1. InGa<sub>2</sub>N<sub>3</sub> (indium gallium nitride) in I-4m2, +2% uniaxial strain parallel to [001]: GW (G₀W₀@PBE) calculated band gap 1.36 eV
2. HfSiC<sub>2</sub> in P3m1, keeping the TiSiC<sub>2</sub> lattice: HSEsol calculated band gap 1.31 eV